Simulation summary

Crystal	Space group	Theory	Remark	Result
Ta4NbW4	I4/mmm	r2SCAN meta-GGA	-	11 component of the elastic stiffness tensor in Voigt notation 356 GPa; 12 component of the elastic stiffness tensor in Voigt notation 182 GPa; 13 component of the elastic stiffness tensor in Voigt notation 193 GPa; 33 component of the elastic stiffness tensor in Voigt notation 358 GPa; 44 component of the elastic stiffness tensor in Voigt notation 60.3 GPa; 66 component of the elastic stiffness tensor in Voigt notation 57.4 GPa
PrCuCd	P-62m	r2SCAN meta-GGA	-	11 component of the elastic stiffness tensor in Voigt notation 92.9 GPa; 12 component of the elastic stiffness tensor in Voigt notation 48.4 GPa; 13 component of the elastic stiffness tensor in Voigt notation 61.6 GPa; 33 component of the elastic stiffness tensor in Voigt notation 83.1 GPa; 44 component of the elastic stiffness tensor in Voigt notation 32.5 GPa
SiO2	Cmcm	r2SCAN meta-GGA	-	44 component of the elastic stiffness tensor in Voigt notation 60.1 GPa; 55 component of the elastic stiffness tensor in Voigt notation 30.2 GPa; 66 component of the elastic stiffness tensor in Voigt notation 65.4 GPa
Ag<sub>5</sub>Zn<sub>7</sub>	C2/m	r2SCAN meta-GGA	-	46 component of the elastic stiffness tensor in Voigt notation -3.8 GPa
ScPdAl4	Cmcm	r2SCAN meta-GGA	-	44 component of the elastic stiffness tensor in Voigt notation 54.5 GPa; 55 component of the elastic stiffness tensor in Voigt notation 67.7 GPa; 66 component of the elastic stiffness tensor in Voigt notation 57.1 GPa
ScPd7Ga2	I4/mmm	r2SCAN meta-GGA	-	11 component of the elastic stiffness tensor in Voigt notation 205 GPa; 12 component of the elastic stiffness tensor in Voigt notation 123 GPa; 13 component of the elastic stiffness tensor in Voigt notation 128 GPa; 33 component of the elastic stiffness tensor in Voigt notation 196 GPa; 44 component of the elastic stiffness tensor in Voigt notation 52.9 GPa; 66 component of the elastic stiffness tensor in Voigt notation 70.8 GPa
Ca3Si2As4	C2/c	r2SCAN meta-GGA	-	44 component of the elastic stiffness tensor in Voigt notation 29.9 GPa; 55 component of the elastic stiffness tensor in Voigt notation 30.6 GPa; 66 component of the elastic stiffness tensor in Voigt notation 48.1 GPa; 15 component of the elastic stiffness tensor in Voigt notation 2.2 GPa; 25 component of the elastic stiffness tensor in Voigt notation -2.9 GPa; 35 component of the elastic stiffness tensor in Voigt notation 2.6 GPa
BaLaAuS3	Pnma	r2SCAN+rVV10	-	44 component of the elastic stiffness tensor in Voigt notation 39.3 GPa; 55 component of the elastic stiffness tensor in Voigt notation 10.0 GPa; 66 component of the elastic stiffness tensor in Voigt notation 28.4 GPa
KSr<sub>2</sub>TaO<sub>5</sub>	Immm	r2SCAN meta-GGA	-	44 component of the elastic stiffness tensor in Voigt notation 53.6 GPa; 55 component of the elastic stiffness tensor in Voigt notation 58.2 GPa; 66 component of the elastic stiffness tensor in Voigt notation 22.6 GPa
Zr<sub>3</sub>RhCu<sub>2</sub>	Cmmm	r2SCAN meta-GGA	-	11 component of the elastic stiffness tensor in Voigt notation 186 GPa; 12 component of the elastic stiffness tensor in Voigt notation 101 GPa; 13 component of the elastic stiffness tensor in Voigt notation 128 GPa; 22 component of the elastic stiffness tensor in Voigt notation 184 GPa; 23 component of the elastic stiffness tensor in Voigt notation 122 GPa; 33 component of the elastic stiffness tensor in Voigt notation 186 GPa
La4Pt3Au	Pmm2	r2SCAN meta-GGA	-	44 component of the elastic stiffness tensor in Voigt notation 31.4 GPa; 55 component of the elastic stiffness tensor in Voigt notation 12.7 GPa; 66 component of the elastic stiffness tensor in Voigt notation 27.6 GPa
Mg<sub>2</sub>Rh<sub>3</sub>Sn	P-3m1	r2SCAN meta-GGA	-	11 component of the elastic stiffness tensor in Voigt notation 273 GPa; 12 component of the elastic stiffness tensor in Voigt notation 96.0 GPa; 13 component of the elastic stiffness tensor in Voigt notation 89.7 GPa; 33 component of the elastic stiffness tensor in Voigt notation 287 GPa; 44 component of the elastic stiffness tensor in Voigt notation 78.0 GPa; 14 component of the elastic stiffness tensor in Voigt notation -9.5 GPa
In<sub>3</sub>Ga<sub>3</sub>Sn	R-3	r2SCAN meta-GGA	elastically unstable	11 component of the elastic stiffness tensor in Voigt notation 64.0 GPa; 12 component of the elastic stiffness tensor in Voigt notation 49.2 GPa; 13 component of the elastic stiffness tensor in Voigt notation 32.9 GPa; 33 component of the elastic stiffness tensor in Voigt notation 63.9 GPa; 44 component of the elastic stiffness tensor in Voigt notation 3.7 GPa; 14 component of the elastic stiffness tensor in Voigt notation -7.6 GPa
Ca2MnNbO6	P21/m	r2SCAN+U	-	11 component of the elastic stiffness tensor in Voigt notation 251 GPa; 12 component of the elastic stiffness tensor in Voigt notation 101 GPa; 13 component of the elastic stiffness tensor in Voigt notation 111 GPa; 22 component of the elastic stiffness tensor in Voigt notation 301 GPa; 23 component of the elastic stiffness tensor in Voigt notation 99.6 GPa; 33 component of the elastic stiffness tensor in Voigt notation 259 GPa
C<sub>6</sub>H<sub>5</sub>IN<sub>2</sub>O<sub>2</sub>	P-1	r2SCAN+rVV10	-	11 component of the elastic stiffness tensor in Voigt notation 22.6 GPa; 12 component of the elastic stiffness tensor in Voigt notation 9.1 GPa; 13 component of the elastic stiffness tensor in Voigt notation 19.0 GPa; 22 component of the elastic stiffness tensor in Voigt notation 17.9 GPa; 23 component of the elastic stiffness tensor in Voigt notation 8.0 GPa; 33 component of the elastic stiffness tensor in Voigt notation 41.7 GPa
Pt<sub>2</sub>PdSi	Cmcm	r2SCAN meta-GGA	-	11 component of the elastic stiffness tensor in Voigt notation 233 GPa; 12 component of the elastic stiffness tensor in Voigt notation 183 GPa; 13 component of the elastic stiffness tensor in Voigt notation 211 GPa; 22 component of the elastic stiffness tensor in Voigt notation 272 GPa; 23 component of the elastic stiffness tensor in Voigt notation 217 GPa; 33 component of the elastic stiffness tensor in Voigt notation 278 GPa